According to r2SCAN+rVV10, La4PPdTe2 in P2/m has an absorption cross section per particle volume (C_abs/V) for a small sphere immersed in water, 400 to 700 nm of 12 μm²/μm³ and an absorption cross section per particle volume (C_abs/V) for a small sphere immersed in water, 700 to 1350 nm of 13 μm²/μm³. At the DFT-r2SCAN level, BaSrPd3P3 (barium strontium palladium phosphide) in Immm shows an absorption cross section per particle volume (C_abs/V) for a small sphere immersed in water, 400 to 700 nm of 16 μm²/μm³ and an absorption cross section per particle volume (C_abs/V) for a small sphere immersed in water, 700 to 1350 nm of 9.1 μm²/μm³. At the DFT-r2SCAN level, BaIrAs2 (barium iridium arsenide) in Cmcm shows an absorption cross section per particle volume (C_abs/V) for a small sphere immersed in water, 400 to 700 nm of 19 μm²/μm³ and an absorption cross section per particle volume (C_abs/V) for a small sphere immersed in water, 700 to 1350 nm of 9.0 μm²/μm³. According to DFT-r2SCAN, Pd3S2Sb2 in I2_13 has an absorption cross section per particle volume (C_abs/V) for a small sphere immersed in water, 400 to 700 nm of 18 μm²/μm³ and an absorption cross section per particle volume (C_abs/V) for a small sphere immersed in water, 700 to 1350 nm of 5.2 μm²/μm³. According to DFT-r2SCAN, Sc3Rh4Ga in R-3m has an absorption cross section per particle volume (C_abs/V) for a small sphere immersed in water, 400 to 700 nm of 19 μm²/μm³ and an absorption cross section per particle volume (C_abs/V) for a small sphere immersed in water, 700 to 1350 nm of 5.9 μm²/μm³. According to DFT-r2SCAN, LaAuSi (lanthanum gold silicide) in Immm has an absorption cross section per particle volume (C_abs/V) for a small sphere immersed in water, 400 to 700 nm of 18 μm²/μm³ and an absorption cross section per particle volume (C_abs/V) for a small sphere immersed in water, 700 to 1350 nm of 6.4 μm²/μm³. At the DFT-r2SCAN level, Rh5Zn4Si (rhodium zinc silicide) in P4/mmm shows an absorption cross section per particle volume (C_abs/V) for a small sphere immersed in water, 400 to 700 nm of 18 μm²/μm³ and an absorption cross section per particle volume (C_abs/V) for a small sphere immersed in water, 700 to 1350 nm of 6.9 μm²/μm³. At the DFT-r2SCAN level, intermetallic La3Sn in Pm-3m shows an absorption cross section per particle volume (C_abs/V) for a small sphere immersed in water, 400 to 700 nm of 18 μm²/μm³ and an absorption cross section per particle volume (C_abs/V) for a small sphere immersed in water, 700 to 1350 nm of 4.9 μm²/μm³. According to DFT-r2SCAN, YCuIn in P-62m has an absorption cross section per particle volume (C_abs/V) for a small sphere immersed in water, 400 to 700 nm of 16 μm²/μm³ and an absorption cross section per particle volume (C_abs/V) for a small sphere immersed in water, 700 to 1350 nm of 5.0 μm²/μm³. At the DFT-r2SCAN level, Pd6InO8 (palladium indium oxide) in Fm-3m shows an absorption cross section per particle volume (C_abs/V) for a small sphere immersed in water, 400 to 700 nm of 8.2 μm²/μm³ and an absorption cross section per particle volume (C_abs/V) for a small sphere immersed in water, 700 to 1350 nm of 1.1 μm²/μm³. At the DFT-r2SCAN level, SrFe2Rh3 in P6/mmm shows an absorption cross section per particle volume (C_abs/V) for a small sphere immersed in water, 400 to 700 nm of 13 μm²/μm³ and an absorption cross section per particle volume (C_abs/V) for a small sphere immersed in water, 700 to 1350 nm of 3.7 μm²/μm³. At the r2SCAN+rVV10 level, Ba2Pt2Al in R-3m shows an absorption cross section per particle volume (C_abs/V) for a small sphere immersed in water, 400 to 700 nm of 24 μm²/μm³ and an absorption cross section per particle volume (C_abs/V) for a small sphere immersed in water, 700 to 1350 nm of 7.1 μm²/μm³. According to DFT-r2SCAN, Zr2ZnC (zirconium zinc carbide) in R-3m has an absorption cross section per particle volume (C_abs/V) for a small sphere immersed in water, 400 to 700 nm of 14 μm²/μm³ and an absorption cross section per particle volume (C_abs/V) for a small sphere immersed in water, 700 to 1350 nm of 6.1 μm²/μm³. According to DFT-r2SCAN, ScNiPdIn in F-43m has an absorption cross section per particle volume (C_abs/V) for a small sphere immersed in water, 400 to 700 nm of 23 μm²/μm³ and an absorption cross section per particle volume (C_abs/V) for a small sphere immersed in water, 700 to 1350 nm of 6.5 μm²/μm³. At the DFT-r2SCAN level, τ-B6Hf3Ni20 shows an absorption cross section per particle volume (C_abs/V) for a small sphere immersed in water, 400 to 700 nm of 15 μm²/μm³ and an absorption cross section per particle volume (C_abs/V) for a small sphere immersed in water, 700 to 1350 nm of 4.6 μm²/μm³. According to DFT-r2SCAN, intermetallic MgMnCu4In2 in P4/mmm has an absorption cross section per particle volume (C_abs/V) for a small sphere immersed in water, 400 to 700 nm of 15 μm²/μm³ and an absorption cross section per particle volume (C_abs/V) for a small sphere immersed in water, 700 to 1350 nm of 6.0 μm²/μm³. At the DFT-r2SCAN level, RhIrAl2 in P4/mmm shows an absorption cross section per particle volume (C_abs/V) for a small sphere immersed in water, 400 to 700 nm of 16 μm²/μm³ and an absorption cross section per particle volume (C_abs/V) for a small sphere immersed in water, 700 to 1350 nm of 6.6 μm²/μm³. According to DFT-r2SCAN, Ni2IrZn6 in P-3m1 has an absorption cross section per particle volume (C_abs/V) for a small sphere immersed in water, 400 to 700 nm of 19 μm²/μm³ and an absorption cross section per particle volume (C_abs/V) for a small sphere immersed in water, 700 to 1350 nm of 5.1 μm²/μm³. According to DFT-r2SCAN, SSi3Zr5 in P6_3/mcm has an absorption cross section per particle volume (C_abs/V) for a small sphere immersed in water, 400 to 700 nm of 13 μm²/μm³ and an absorption cross section per particle volume (C_abs/V) for a small sphere immersed in water, 700 to 1350 nm of 5.4 μm²/μm³. According to DFT-r2SCAN, RaHg5 in P6/mmm has an absorption cross section per particle volume (C_abs/V) for a small sphere immersed in water, 400 to 700 nm of 19 μm²/μm³ and an absorption cross section per particle volume (C_abs/V) for a small sphere immersed in water, 700 to 1350 nm of 8.3 μm²/μm³. According to DFT-r2SCAN, intermetallic Sr6CaMg5 in Cmmm has an absorption cross section per particle volume (C_abs/V) for a small sphere immersed in water, 400 to 700 nm of 43 μm²/μm³ and an absorption cross section per particle volume (C_abs/V) for a small sphere immersed in water, 700 to 1350 nm of 7.9 μm²/μm³. At the DFT-r2SCAN level, MnCu5Sn2 in P4/mmm shows an absorption cross section per particle volume (C_abs/V) for a small sphere immersed in water, 400 to 700 nm of 18 μm²/μm³ and an absorption cross section per particle volume (C_abs/V) for a small sphere immersed in water, 700 to 1350 nm of 4.1 μm²/μm³. According to DFT-r2SCAN, Sc2Ni3Ge4 (scandium nickel germanide) in Cmce has an absorption cross section per particle volume (C_abs/V) for a small sphere immersed in water, 400 to 700 nm of 15 μm²/μm³ and an absorption cross section per particle volume (C_abs/V) for a small sphere immersed in water, 700 to 1350 nm of 5.1 μm²/μm³. At the DFT-r2SCAN level, InNb2S4 (indium niobium sulfide) in Imm2 shows an absorption cross section per particle volume (C_abs/V) for a small sphere immersed in water, 400 to 700 nm of 7.5 μm²/μm³ and an absorption cross section per particle volume (C_abs/V) for a small sphere immersed in water, 700 to 1350 nm of 3.8 μm²/μm³. According to DFT-r2SCAN, intermetallic Hf2TiIr3 in Immm has an absorption cross section per particle volume (C_abs/V) for a small sphere immersed in water, 400 to 700 nm of 9.4 μm²/μm³ and an absorption cross section per particle volume (C_abs/V) for a small sphere immersed in water, 700 to 1350 nm of 4.3 μm²/μm³. According to r2SCAN+rVV10, La4PSbSe2 in P2/m has an absorption cross section per particle volume (C_abs/V) for a small sphere immersed in water, 400 to 700 nm of 9.9 μm²/μm³ and an absorption cross section per particle volume (C_abs/V) for a small sphere immersed in water, 700 to 1350 nm of 19 μm²/μm³. According to DFT-r2SCAN, LaCo2Zn in R3m has an absorption cross section per particle volume (C_abs/V) for a small sphere immersed in water, 400 to 700 nm of 15 μm²/μm³ and an absorption cross section per particle volume (C_abs/V) for a small sphere immersed in water, 700 to 1350 nm of 5.1 μm²/μm³. At the r2SCAN+rVV10 level, As3Sb2TeY6 in C2/m shows an absorption cross section per particle volume (C_abs/V) for a small sphere immersed in water, 400 to 700 nm of 11 μm²/μm³ and an absorption cross section per particle volume (C_abs/V) for a small sphere immersed in water, 700 to 1350 nm of 3.8 μm²/μm³. At the DFT-r2SCAN level, intermetallic Sr2PdPtZn in Imm2 shows an absorption cross section per particle volume (C_abs/V) for a small sphere immersed in water, 400 to 700 nm of 25 μm²/μm³ and an absorption cross section per particle volume (C_abs/V) for a small sphere immersed in water, 700 to 1350 nm of 9.1 μm²/μm³. According to DFT-r2SCAN, YbSi2 in P6/mmm has an absorption cross section per particle volume (C_abs/V) for a small sphere immersed in water, 400 to 700 nm of 19 μm²/μm³ and an absorption cross section per particle volume (C_abs/V) for a small sphere immersed in water, 700 to 1350 nm of 3.3 μm²/μm³. According to DFT-r2SCAN, Rh4Zn3Ge (rhodium zinc germanide) in I4/mmm has an absorption cross section per particle volume (C_abs/V) for a small sphere immersed in water, 400 to 700 nm of 16 μm²/μm³ and an absorption cross section per particle volume (C_abs/V) for a small sphere immersed in water, 700 to 1350 nm of 7.6 μm²/μm³. According to DFT-r2SCAN, TiMoGe4 (titanium molybdenum germanide) in Cmmm has an absorption cross section per particle volume (C_abs/V) for a small sphere immersed in water, 400 to 700 nm of 9.7 μm²/μm³ and an absorption cross section per particle volume (C_abs/V) for a small sphere immersed in water, 700 to 1350 nm of 3.9 μm²/μm³.